{"compound": "SiO₂/Si(001)", "system": "Si atom (bonded to 3 O at 1.62 to 1.63 Å and 1 Si at 2.48 Å; 1.2 Å from the defect's centre; 4.9 Å into the amorphous SiO2 from the interface) at an O vacancy (charge 0; 3.9 Å into the amorphous SiO2 from the interface) in a stack", "method": "PBEsol ΔSCF on HSE06 geometries", "remark": "atoms' shifts narrowly missed their lab check; one small model of the interface; the frozen core made Si's shifts 12% too large in test molecules", "Si 2p core-level shift (CLS) referenced to the same atom in the defect-free cell [eV]": -0.57, "initial-state term of ΔEB(Si 2p) relative to the same atom in the defect-free model [eV]": 0.01, "Si 2p ΔBE, final-state part (with defect minus without, same atom) [eV]": -0.58}